compound & symmetry & method & result \\
\hline
CsCdClF2 & P4/mmm & DFT-r2SCAN & density ρ 4.86 g cm⁻³; energy relative to competing phases 89 meV/atom; atomization energy per atom 3.29 eV/atom \\
rhombohedral ClGdH$_{2}$ & No. 166 & r2SCAN+rVV10 & net magnetic moment μ 0.00 μB per atom \\